First-principles data

PBEsol gives Ba2ScAsO6 (space group Fm-3m) a formation energy per atom of -2.67 eV/atom.
r2SCAN gives Zr2C (space group P-31m) a formation energy per atom of -0.65 eV/atom.
r2SCAN+SOC predicts that Hg2GeSiBi4 (space group I-4) has a formation energy per atom of 0.22 eV/atom.
mBEEF gives Rb5LiSOTe (space group P4mm) a formation energy per atom of -1.24 eV/atom.
LDA predicts that SnGePb6 (space group P3m1) has a formation energy per atom of 0.23 eV/atom.
rSCAN predicts that KLi2As (space group Pmmn) has a formation energy per atom of -0.71 eV/atom.
r2SCAN gives CaLaIrGa (space group Amm2) a formation energy per atom of -0.66 eV/atom.
HSE06 predicts that LaGd3Y4Bi4 (space group C2/m) has a formation energy per atom of -0.79 eV/atom.
r2SCAN+D4 gives In3GaPAs3 (space group R3m) (remark: doubtful: it includes the strain energy of another functional's geometry) a formation energy per atom of -0.35 eV/atom.
RPA@r2SCAN predicts that As3BN4 (space group P-43m) has a formation energy per atom of 0.90 eV/atom.
RPA@r2SCAN predicts that NbPtGa (space group F-43m) has a formation energy per atom of -0.63 eV/atom.
PBEsol predicts that CrLi8 (space group I4/mmm) has a formation energy per atom of 0.21 eV/atom.
mBEEF predicts that B4N2PAs (space group R3m) (remark: doubtful: it includes the strain energy of another functional's geometry) has a formation energy per atom of -0.17 eV/atom.
r2SCAN+SOC gives BaAgAu2Zn (space group I-4m2) a formation energy per atom of -0.46 eV/atom.
PBEsol gives SrPdIrGe2 (space group I-4m2) a formation energy per atom of -0.66 eV/atom.
PBEsol gives ZrPS (space group P4/nmm) a formation energy per atom of -1.39 eV/atom.
TPSS gives MnN (space group P-62m) (remark: doubtful: it includes the strain energy of another functional's geometry) a formation energy per atom of -0.08 eV/atom.
r2SCAN+D3(BJ)-ATM predicts that MgGa4P4S (space group R3m) (remark: doubtful: it includes the strain energy of another functional's geometry) has a formation energy per atom of -0.71 eV/atom.
PBEsol gives K2YO6Cl (space group Fm-3m) a formation energy per atom of -1.19 eV/atom.
MACE-MPA-0 (machine-learned potential) gives Cs2CuAuCl6 (space group I4/mmm) a formation energy per atom of -1.24 eV/atom.
LDA+SOC predicts that HfZrCTe (space group P63mc) (remark: doubtful: it includes the strain energy of another functional's geometry) has a formation energy per atom of -0.97 eV/atom.
RPA@r2SCAN gives Sr2In2O5 (space group P4/mmm) a formation energy per atom of -2.29 eV/atom.
SOGGA11 predicts that Sn3S4Se2 (space group P3m1) (remark: doubtful: it includes the strain energy of another functional's geometry) has a formation energy per atom of -0.36 eV/atom.
r2SCAN gives Li2TlPO4 (space group I-42m) a formation energy per atom of -2.16 eV/atom.